H interstitial defect in a low-density amorphous InGaZnO4 network (5.53 g cm⁻³) by HISS (remark: a learned potential made the glass; not checked against measurements) -> σ over sites of the lowest single-hop barrier, proton hopping to another O, charge +1 0.31 eV